Task: estimate the HSE06 result for interstitial Cu in alpha-Al2O3 (R-3c) (charge +3, spin 1, about S6 symmetry, nucleus: Al with 6 O at 1.80 to 2.11 Å, 2.85 Å from the atom with the most spin, mean of 6 alike) (remark: the isotropic part lacks core polarization).
Answer: smallest-magnitude principal component of A(²⁷Al) -0.98 MHz, ²⁷Al principal hyperfine constant Aii (middle in magnitude) -2.51 MHz and principal ²⁷Al hyperfine coupling of largest magnitude -2.78 MHz

Q: What does HSE06 give for C on N's site next to a vacancy of N in wurtzite AlN (P63mc) (charge +1, spin 1/2, about Cs symmetry, nucleus: Al with 4 N at 1.89 Å, 3.13 Å from the atom with the most spin) (remark: the isotropic part lacks core polarization)?
A: The smallest-magnitude principal component of A(²⁷Al) is 8.13 MHz, the ²⁷Al principal hyperfine constant Aii (middle in magnitude) is 8.14 MHz and the principal ²⁷Al hyperfine coupling of largest magnitude is 9.21 MHz.